DFT results

compound, symmetry, case, theory, remark, binding energy of the complex (energy released on pairing) for Fermi level at the host's own trapped hole's level [eV]
HfO2, Pca21, Mg on Hf's site next to Y on Hf's site, DFT-HSE06, the host may rearrange around Mg_Hf(+1); the host may rearrange around Y_Hf(+1), 0.46